First-principles data

According to vdW-DF-cx, a (001)-oriented film of FeCo₃ (~8 Å thick ({111} of the parent cubic lattice), outermost Fe replaced by Al) has a calculated band gap of 0.0 eV.
At the BLYP level, the (0001) β-Si₃N₄ surface (thickness t = 5.8 Å) shows a calculated band gap of 2.3 eV. Experiment gives bulk Si3N4 (amorphous) a band gap of 5.0 eV (298 K).
According to PW91, RuCuAl₄ (P4/mmm) has a calculated band gap of 0.0 eV.
According to rev-vdW-DF2, an atomically thin sheet of ordered GeSe₀.₅Te₀.₅ (P2₁/m) (2 ML) (remark: doubtful: the cells may differ in a second way, such as a distortion that only some of them made, so their differences needn't come from the stated change) has a calculated band gap of 0.4 eV.